Calculated properties

[HSE06-D3(BJ)//r²SCAN+rVV10] hydroxylated monoclinic HfO2(-111), with 2.3 terminal OH, 2.3 bridging OH and 2.3 H2O per nm², reaction O-H* + WF6 → O-WF5* + HF (first ligand exchange), simulation box cross-sectional area: 1.31 nm2 (remark: not checked against measurements; other bonds change too): energy of the separated products relative to the separated reactants = -1.40 eV
[PBE0-D3(BJ) on r²SCAN+rVV10 geometries] amorphous porous organosilicate (SiCOH) with a 2:3 molar ratio of methyl groups to silicon (Si27C18O45H54 structural model), reaction Si-O + H2S → Si-SH + H-O of one molecule with one Si-O bond, one bond chosen as representative, 1.62 Å long, coordination 3 O + 1 C at the attacked Si and 2 Si at the leaving O, angle at that O 141° (remark: the same calculation in r2SCAN+rVV10 missed its lab check on reaction energies; the glass is a bond-switching model): ΔrE relative to the infinitely separated molecule and glass, negative if exoergic = 0.67 eV
[optB88-vdW//rev-vdW-DF2] H2(ads) → 2 H(ads) on Rh(111) covered with 7.9 NH nm⁻², slab area 1.01 × 10⁻¹⁴ cm² per cell (remark: not checked against measurements): ΔE_rxn (species adsorbed separately) = 0.14 eV
[RPBE//r²SCAN+rVV10] clean Si(100) p(2×2) with buckled dimers, reaction AlMe2* → AlMe* + Me* (further dissociation; following AlMe3 → AlMe2* + Me*; the grafted Al is bonded to two Si of the surface), simulation box cross-sectional area: 1.18 nm2 (remark: not checked against measurements): ΔE_rxn = -0.66 eV, reaction energy (to the product, at the best site found) = -1.03 eV
[RPBE//r²SCAN+rVV10] α-cristobalite SiO2(101) with 4.9 single silanols per nm², reaction O-Zr(NMe2)3* + N2H4 → O-Zr(NMe2)2(NHNH2)* + HNMe2 (co-reactant's ligand exchange; following O-H* + Zr(NMe2)4 → O-Zr(NMe2)3* + HNMe2; the grafted Zr is bonded to one O and one OH of the surface), 1.63 nm² cell (remark: not checked against measurements; other bonds change too; the starting surface has a lower form): energy of the separated products relative to the separated reactants = -0.46 eV, E(adsorbed products before desorption) − E(separated reactants) = -0.42 eV, volatile by-product desorption energy = -0.03 eV
[optB88-vdW//rev-vdW-DF2] the reaction MoBr3* → MoBr2* + Br* on Mo/Si-terminated tetragonal MoSi2(110) (remark: this method puts whole depositions too far uphill): ΔE_rxn (species adsorbed separately) = 0.08 eV
[rev-vdW-DF2] reaction WOCl4* + Si* → WOCl3* + SiCl* on Si-terminated tetragonal WSi2(112) precovered with 12.1 O per nm², slab area 1.24 × 10⁻¹⁴ cm² per cell (remark: this method puts whole depositions too far uphill; the surface itself rearranges; it may split as it lands; the layer rearranges into a higher form than its reference, and a lower one may exist; an adsorbed state may be short-lived; may include a further rebuilding of the surface): ΔE_rxn (species adsorbed separately) = 0.93 eV
[rev-vdW-DF2] elementary step AlF2I* + * → AlFI* + F* on NiAl(100) with Al termination (remark: this method puts whole depositions too far uphill): ΔE_rxn (species adsorbed separately) = 0.16 eV
[rev-vdW-DF2] the reaction Ti(CH3CH(CH3)O)4* + H* → Ti(CH3CH(CH3)O)3* + CH3CH(CH3)OH* on Si/Ti-terminated Ti5Si3(0001) (remark: this method puts whole depositions too far uphill; the program warned about an electronic state): ΔE_rxn (species adsorbed separately) = 1.31 eV
[HSE06-D3(BJ)//r²SCAN+rVV10] otherwise H-covered cubic SiC(001)-2×1 (3C polytype), reaction SiH2(g) → SiH2* (addition to dangling bonds; one Si atom bonds to the bare site) at a bare Si atom, H* on an Si next to the site, 1.52 nm² cell (remark: not checked against measurements; a structure isn't fully relaxed): E(product) − E(separated reactants) = -2.89 eV
[RPBE//rev-vdW-DF2] reaction Ti(cyclo[CCHCHCHCH])* → Ti* + cyclo[CCHCHCHCH]* on Si/Ti-terminated C54-TiSi2(131) (axes a < b < c) (remark: this method puts whole depositions too far uphill): ΔE_rxn (species adsorbed separately) = 0.55 eV
[r²SCAN+rVV10//rev-vdW-DF2] reaction Al(CH3)* + H* → Al* + CH4* on Al/Cu-terminated θ-CuAl2(101) (remark: this method puts whole depositions too far uphill): ΔE_rxn (species adsorbed separately) = 0.11 eV
[PBE0-D3(BJ) on r²SCAN+rVV10 geometries] vitreous Al2SiO5, reaction Si-O + HCl → Si-Cl + H-O of one molecule with one Si-O bond, site-averaged over 3 representative bonds (remark: the same calculation in r2SCAN+rVV10 missed its lab check on reaction energies; a learned potential made the glass; the search is unsure in glasses with a metal; many such bonds gave no path; at some sites it includes a lasting rearrangement of the glass): ΔrE relative to the infinitely separated molecule and glass, negative if exoergic = 1.53 eV
[RPBE//rev-vdW-DF2] AlH(CH3)2* dissociation to Al(CH3)2* and H* on the Al/Rh-terminated RhAl(110) surface at a preadsorbed CH2CHCH2 coverage of 3.0 nm⁻², slab area 1.01 × 10⁻¹⁴ cm² per cell (remark: this method puts whole depositions too far uphill): ΔE_rxn (species adsorbed separately) = -0.18 eV
[RPBE//rev-vdW-DF2] the reaction BH3* → BH2* + H* on Ru(0001) precovered with 1.3 hfac per nm², 1.59 nm² cell, hfac: hexafluoroacetylacetonate (remark: not checked against measurements): ΔE_rxn (species adsorbed separately) = 0.16 eV
[r²SCAN+rVV10//rev-vdW-DF2] *CH3CH2CH2CH → *CH3CH2CH2C + *H over Ir(100) (remark: not checked against measurements): ΔE_rxn (species adsorbed separately) = -0.97 eV
[optB88-vdW//rev-vdW-DF2] the reaction Si3H8* → SiH3SiH2* + SiH3* on Si-terminated CoSi2(111) precovered with 5.4 Co per nm², 1.12 nm² cell (remark: not checked against measurements; a pose with a barely broken bond is lower; an adsorbed state may be short-lived; it may split as it lands): ΔE_rxn (species adsorbed separately) = -2.09 eV
[RPBE//rev-vdW-DF2] dissociation of adsorbed P(CH3)2 into adsorbed PCH3 and CH3 on Al/Cu-terminated η2-CuAl(001) (axis setting b < c < a) (remark: not checked against measurements): ΔE_rxn (species adsorbed separately) = -0.18 eV
[RPBE//r²SCAN+rVV10] β-Si3N4(0001) with respective NH2 and NH surface densities of 6.0 and 6.0 nm⁻², reaction N-H* + SiMe2Cl2 → N-SiMe2Cl* + HCl (first ligand exchange), simulation box cross-sectional area: 1.50 nm2 (remark: not checked against measurements; other bonds change too): energy of the separated products relative to the separated reactants = 0.72 eV, E(adsorbed products before desorption) − E(separated reactants) = 0.20 eV, volatile by-product desorption energy = 0.51 eV
[optB88-vdW//rev-vdW-DF2] reaction Zr(cyclo[CCHCHCHCH])(CH3)2(Cp)* → Zr(CH3)2(Cp)* + cyclo[CCHCHCHCH]* on Al-terminated D023-ZrAl3(110) (remark: this method puts whole depositions too far uphill): ΔE_rxn (species adsorbed separately) = -0.02 eV
[r²SCAN+rVV10] vitreous La2Si2O7, reaction La-O + NH3 → La-NH2 + H-O of one molecule with one La-O bond, at one typical 2.64 Å bond of the attacked LaO8 unit, leaving-group O attached to 1 Si and 3 La, its other bonds at 94°, 98° and 113° to this one (remark: this method missed its lab check on reaction energies; a learned potential made the glass; other bonds change too; the search is unsure in glasses with a metal; the attacked bond doesn't fully break): ΔrE relative to the infinitely separated molecule and glass, negative if exoergic = 1.05 eV
[r²SCAN+rVV10] Ge(001)-(2×1), bare except at the reaction site, reaction CH2* → CH* + H* (decomposition of an adsorbed fragment; the group's H moves to a surface Ge atom that is bonded to its site) bridging neighbouring atoms of two dimers in one row (Ge and Ge), slab model with a 2.56 nm² lateral cell (remark: not checked against measurements; other bonds change too; the surface rearranged as it relaxed): reaction energy (ΔE_rxn) = 0.67 eV
[PBE0-D3(BJ) on r²SCAN+rVV10 geometries] vitreous In2O3, reaction In-O + HBr → In-Br + H-O of one molecule with one In-O bond, for a single typical 2.19 Å bond, target In 6-fold coordinated by O, leaving O 4-fold by In at 97°, 98° and 99° to the bond (remark: the same calculation in r2SCAN+rVV10 missed its lab check on reaction energies; a learned potential made the glass; other bonds change too; the search is unsure in glasses with a metal; the molecule falls apart with no barrier): ΔrE relative to the infinitely separated molecule and glass, negative if exoergic = 1.00 eV
[optB88-vdW//rev-vdW-DF2] reaction Mo((CH3)3CN)2(N(CH3)2)2* → Mo((CH3)3CN)2(N(CH3)2)* + N(CH3)2* on Si-terminated Mo3Si(110) (remark: this method puts whole depositions too far uphill): ΔE_rxn (species adsorbed separately) = -0.58 eV
[optB88-vdW//rev-vdW-DF2] the reaction CH3CH2CHC* → CH3CHCHC* + H* on Al/Ru-terminated RuAl(110) (remark: not checked against measurements): ΔE_rxn (species adsorbed separately) = -0.18 eV
[rev-vdW-DF2] elementary step MoO2I* + * → MoO2* + I* on Mo5Si3(110) with Si termination (remark: this method puts whole depositions too far uphill): ΔE_rxn (species adsorbed separately) = 0.12 eV